reduced-density amorphous InGaZnO4 (ρ = 5.24 g cm⁻³), Ga atom (neighbours O at 1.80, 1.85, 1.86 and 1.87 Å; nearest metal Zn at 2.98 Å; 2.5 Å from the defect) at interstitial H (charge +1; as a hydroxyl; nearest metals Ga at 2.4 Å, Ga at 2.5 Å, Zn at 2.9 Å, Zn at 3.1 Å and Ga at 3.2 Å)
functional: r2SCAN
remark: not checked against measurements; a learned potential made the glass; without the cell's charged background, about 0.2 eV higher per unit of positive charge; with the core hole its sign may differ
ΔEB(Ga 1s, initial state) with respect to the pristine-film Ga average: 0.04 eV
Ga 1s binding energy shift without final-state effects, relative to the same atom in the absence of the defect: 0.44 eV